YTiO3 (Cc) / r2SCAN+U / one-dimensional rms displacement of Y atoms at 0 K: 0.035 Å / one-dimensional rms displacement of Ti atoms at 0 K: 0.040 Å / one-dimensional rms displacement of O atoms at 0 K: 0.054 Å
Ti8AlC4 (I4/m) / r²SCAN / one-dimensional rms displacement of Ti atoms at 0 K: 0.039 Å / one-dimensional rms displacement of Al atoms at 0 K: 0.056 Å / one-dimensional rms displacement of C atoms at 0 K: 0.052 Å
CaTe2O5 (Pbcn) / r²SCAN / one-dimensional rms displacement of Ca atoms at 0 K: 0.048 Å / one-dimensional rms displacement of Te atoms at 0 K: 0.039 Å / one-dimensional rms displacement of O atoms at 0 K: 0.068 Å
GdPdP (P63/mmc) / r²SCAN / one-dimensional rms displacement of Gd atoms at 0 K: 0.035 Å / one-dimensional rms displacement of Pd atoms at 0 K: 0.039 Å / one-dimensional rms displacement of P atoms at 0 K: 0.052 Å
Ba4CaMn2MoO12 (R3m) / r2SCAN+U / one-dimensional rms displacement of Ba atoms at 0 K: 0.039 Å / one-dimensional rms displacement of Ca atoms at 0 K: 0.042 Å / one-dimensional rms displacement of Mn atoms at 0 K: 0.037 Å / one-dimensional rms displacement of Mo atoms at 0 K: 0.033 Å / one-dimensional rms displacement of O atoms at 0 K: 0.063 Å
Li3AuS2 (Ibam) / r²SCAN / one-dimensional rms displacement of Li atoms at 0 K: 0.095 Å / one-dimensional rms displacement of Au atoms at 0 K: 0.039 Å / one-dimensional rms displacement of S atoms at 0 K: 0.055 Å
LaBS3 (Pna2_1) / r²SCAN / one-dimensional rms displacement of La atoms at 0 K: 0.038 Å / one-dimensional rms displacement of B atoms at 0 K: 0.062 Å / one-dimensional rms displacement of S atoms at 0 K: 0.055 Å
Cs2NaFeF6 (Fm-3m) / r2SCAN+U / one-dimensional rms displacement of Cs atoms at 0 K: 0.042 Å / one-dimensional rms displacement of Na atoms at 0 K: 0.070 Å / one-dimensional rms displacement of Fe atoms at 0 K: 0.042 Å / one-dimensional rms displacement of F atoms at 0 K: 0.067 Å